monoclinic Bi3SbS6 in P21/m by r²SCAN shifted to the HSE06 gap + spin-orbit coupling -> static refractive index n(0) 3.57, optical permittivity ε_opt 12.8, index of refraction n for 589 nm light 4.40, zero-frequency electronic birefringence Δn(0) 0.355, birefringence (λ = 589 nm) 0.597, E_onset (direct absorption, α = 1/μm) 1.34 eV
triclinic sodium ruthenium fluoride (Na6RuF12) in P-1 by r²SCAN shifted to the HSE06 gap -> static refractive index n(0) 1.58, optical permittivity ε_opt 2.49, index of refraction n for 589 nm light 1.74, zero-frequency electronic birefringence Δn(0) 0.268, birefringence (λ = 589 nm) 0.586, E_onset (direct absorption, α = 1/μm) 2.42 eV
monoclinic bismuth palladium oxide (Bi2Pd3O8) in C2/m by r²SCAN shifted to the HSE06 gap -> static refractive index n(0) 2.93, optical permittivity ε_opt 8.57, index of refraction n for 589 nm light 3.51, zero-frequency electronic birefringence Δn(0) 0.233, birefringence (λ = 589 nm) 0.855, E_onset (direct absorption, α = 1/μm) 1.56 eV
Cs5BiMo4O16 in C2/c by r²SCAN shifted to the HSE06 gap + spin-orbit coupling -> static refractive index n(0) 1.88, optical permittivity ε_opt 3.55, index of refraction n for 589 nm light 1.93, zero-frequency electronic birefringence Δn(0) 0.014, birefringence (λ = 589 nm) 0.016, Abbe no. 28
Cs2NaCaBr5 in Cmc21 by r²SCAN+rVV10 shifted to the HSE06 gap -> static refractive index n(0) 1.70, optical permittivity ε_opt 2.89, index of refraction n for 589 nm light 1.73, zero-frequency electronic birefringence Δn(0) 0.018, birefringence (λ = 589 nm) 0.020, Abbe no. 36
orthorhombic Cs2Cu(CO3)2 in Fdd2 by r²SCAN shifted to the HSE06 gap -> static refractive index n(0) 1.64, optical permittivity ε_opt 2.67, index of refraction n for 589 nm light 1.67, zero-frequency electronic birefringence Δn(0) 0.141, birefringence (λ = 589 nm) 0.165, Abbe no. 21
monoclinic AgSc(CO3)2 in C2/c by r²SCAN shifted to the HSE06 gap -> static refractive index n(0) 1.83, optical permittivity ε_opt 3.35, index of refraction n for 589 nm light 1.86, zero-frequency electronic birefringence Δn(0) 0.092, birefringence (λ = 589 nm) 0.098, Abbe no. 41
orthorhombic WOF3 in P212121 by r²SCAN+U shifted to the HSE06 gap -> static refractive index n(0) 2.02, optical permittivity ε_opt 4.07, index of refraction n for 589 nm light 2.26, zero-frequency electronic birefringence Δn(0) 0.299, birefringence (λ = 589 nm) 0.478, E_onset (direct absorption, α = 1/μm) 2.03 eV
rhombohedral francium thallium iodide (FrTlI2) in R-3m by r²SCAN shifted to the HSE06 gap + spin-orbit coupling -> static refractive index n(0) 2.02, optical permittivity ε_opt 4.06, index of refraction n for 589 nm light 2.12, zero-frequency electronic birefringence Δn(0) 0.035, birefringence (λ = 589 nm) 0.050, Abbe no. 13
monoclinic BiAsO3 in P21/m by r²SCAN+rVV10 shifted to the HSE06 gap -> static refractive index n(0) 2.19, optical permittivity ε_opt 4.79, index of refraction n for 589 nm light 2.28, zero-frequency electronic birefringence Δn(0) 0.108, birefringence (λ = 589 nm) 0.131, Abbe no. 18
monoclinic barium zinc neptunium oxide (BaZnNpO5) in C2/c by r²SCAN shifted to the HSE06 gap -> static refractive index n(0) 2.00, optical permittivity ε_opt 4.01, index of refraction n for 589 nm light 2.06, zero-frequency electronic birefringence Δn(0) 0.091, birefringence (λ = 589 nm) 0.096, Abbe no. 25
monoclinic silver rhodium fluoride (Ag3RhF6) in C2/m by r²SCAN shifted to the HSE06 gap -> static refractive index n(0) 1.86, optical permittivity ε_opt 3.46, index of refraction n for 589 nm light 1.91, zero-frequency electronic birefringence Δn(0) 0.041, birefringence (λ = 589 nm) 0.060, E_onset (direct absorption, α = 1/μm) 3.38 eV
tetragonal potassium thallium tantalum selenide (KTl2TaSe4) in I-42m by r²SCAN+rVV10 shifted to the HSE06 gap -> static refractive index n(0) 2.56, optical permittivity ε_opt 6.53, index of refraction n for 589 nm light 2.80, zero-frequency electronic birefringence Δn(0) 0.197, birefringence (λ = 589 nm) 0.259, Abbe no. 7.6
tetragonal PrAgOSe in P4/nmm by r²SCAN shifted to the HSE06 gap -> static refractive index n(0) 2.56, optical permittivity ε_opt 6.58, index of refraction n for 589 nm light 2.84, zero-frequency electronic birefringence Δn(0) 0.010, birefringence (λ = 589 nm) 0.103, E_onset (direct absorption, α = 1/μm) 2.12 eV
monoclinic lithium zirconium selenide (Li2ZrSe3) in C2/m by r²SCAN shifted to the HSE06 gap -> static refractive index n(0) 2.79, optical permittivity ε_opt 7.79, index of refraction n for 589 nm light 3.32, zero-frequency electronic birefringence Δn(0) 0.186, birefringence (λ = 589 nm) 0.399, E_onset (direct absorption, α = 1/μm) 2.34 eV
rhombohedral Mn2Fe3Sb(PO4)6 in R3 by r²SCAN+U shifted to the HSE06 gap -> static refractive index n(0) 1.74, optical permittivity ε_opt 3.04, index of refraction n for 589 nm light 1.78, zero-frequency electronic birefringence Δn(0) 0.022, birefringence (λ = 589 nm) 0.021, Abbe no. 24
CsIO3 in R3m by r²SCAN shifted to the HSE06 gap -> static refractive index n(0) 1.85, optical permittivity ε_opt 3.42, index of refraction n for 589 nm light 1.89, zero-frequency electronic birefringence Δn(0) 0.165, birefringence (λ = 589 nm) 0.187, Abbe no. 27
La2SnI8 in C2/m by r²SCAN+rVV10 shifted to the HSE06 gap -> static refractive index n(0) 2.35, optical permittivity ε_opt 5.52, index of refraction n for 589 nm light 2.53, zero-frequency electronic birefringence Δn(0) 0.194, birefringence (λ = 589 nm) 0.286, E_onset (direct absorption, α = 1/μm) 2.82 eV
monoclinic MnPtSbO6 in C2/c by r²SCAN+U shifted to the HSE06 gap -> static refractive index n(0) 2.61, optical permittivity ε_opt 6.79, index of refraction n for 589 nm light 3.06, zero-frequency electronic birefringence Δn(0) 0.255, birefringence (λ = 589 nm) 0.973, E_onset (direct absorption, α = 1/μm) 1.59 eV
monoclinic KTaOBr4 in C2 by r²SCAN+rVV10 shifted to the HSE06 gap -> static refractive index n(0) 2.07, optical permittivity ε_opt 4.30, index of refraction n for 589 nm light 2.19, zero-frequency electronic birefringence Δn(0) 0.146, birefringence (λ = 589 nm) 0.199, Abbe no. 11
trigonal barium iron rhodium oxide (BaFeRhO6) in P312 by r²SCAN+U shifted to the HSE06 gap -> static refractive index n(0) 2.65, optical permittivity ε_opt 7.02, index of refraction n for 589 nm light 3.00, zero-frequency electronic birefringence Δn(0) 0.359, birefringence (λ = 589 nm) 0.246, E_onset (direct absorption, α = 1/μm) 1.80 eV
trigonal CaNiIO6 in P312 by r²SCAN shifted to the HSE06 gap -> static refractive index n(0) 2.03, optical permittivity ε_opt 4.12, index of refraction n for 589 nm light 2.18, zero-frequency electronic birefringence Δn(0) 0.283, birefringence (λ = 589 nm) 0.430, E_onset (direct absorption, α = 1/μm) 2.31 eV
triclinic yttrium cobalt iodide (Y6CoI10) in P-1 by r²SCAN+rVV10 shifted to the HSE06 gap -> static refractive index n(0) 2.60, optical permittivity ε_opt 6.78, index of refraction n for 589 nm light 2.36, zero-frequency electronic birefringence Δn(0) 0.144, birefringence (λ = 589 nm) 0.470, E_onset (direct absorption, α = 1/μm) 0.76 eV
trigonal Ca6N3HBr2 in P-3m1 by r²SCAN shifted to the HSE06 gap -> static refractive index n(0) 2.12, optical permittivity ε_opt 4.50, index of refraction n for 589 nm light 2.22, zero-frequency electronic birefringence Δn(0) 0.046, birefringence (λ = 589 nm) 0.059, Abbe no. 14
Sm3MnAlS7 in P63 by r²SCAN shifted to the HSE06 gap -> static refractive index n(0) 2.48, optical permittivity ε_opt 6.13, index of refraction n for 589 nm light 2.61, zero-frequency electronic birefringence Δn(0) 0.026, birefringence (λ = 589 nm) 0.051, Abbe no. 13
monoclinic magnesium chromium fluoride (MgCrF4) in C2/c by r²SCAN+U shifted to the HSE06 gap -> static refractive index n(0) 1.46, optical permittivity ε_opt 2.14, index of refraction n for 589 nm light 1.47, zero-frequency electronic birefringence Δn(0) 0.014, birefringence (λ = 589 nm) 0.015, Abbe no. 82
rhombohedral sodium protactinium uranium nitride (Na4Pa3UN8) in R-3m by r²SCAN shifted to the HSE06 gap -> static refractive index n(0) 2.32, optical permittivity ε_opt 5.39, index of refraction n for 589 nm light 2.41, zero-frequency electronic birefringence Δn(0) 0.375, birefringence (λ = 589 nm) 0.413, Abbe no. 20
tetragonal KCuCl2F in I4/mcm by r²SCAN shifted to the HSE06 gap -> static refractive index n(0) 1.86, optical permittivity ε_opt 3.45, index of refraction n for 589 nm light 1.96, zero-frequency electronic birefringence Δn(0) 0.035, birefringence (λ = 589 nm) 0.029, Abbe no. 9.9
Cs3LaEr2Se6 in C2/m by r²SCAN+rVV10 shifted to the HSE06 gap -> static refractive index n(0) 2.27, optical permittivity ε_opt 5.13, index of refraction n for 589 nm light 2.41, zero-frequency electronic birefringence Δn(0) 0.072, birefringence (λ = 589 nm) 0.100, Abbe no. 11
Li2PaF6 in P-31m by r²SCAN shifted to the HSE06 gap -> static refractive index n(0) 1.51, optical permittivity ε_opt 2.28, index of refraction n for 589 nm light 1.52, zero-frequency electronic birefringence Δn(0) 0.010, birefringence (λ = 589 nm) 0.010, Abbe no. 73
C7H8N2O in P21 by r²SCAN+rVV10 shifted to the HSE06 gap -> static refractive index n(0) 1.76, optical permittivity ε_opt 3.08, index of refraction n for 589 nm light 1.80, zero-frequency electronic birefringence Δn(0) 0.137, birefringence (λ = 589 nm) 0.151, Abbe no. 24
NaSrPaO4 in Imma by r²SCAN shifted to the HSE06 gap -> static refractive index n(0) 1.74, optical permittivity ε_opt 3.04, index of refraction n for 589 nm light 1.77, zero-frequency electronic birefringence Δn(0) 0.109, birefringence (λ = 589 nm) 0.115, Abbe no. 41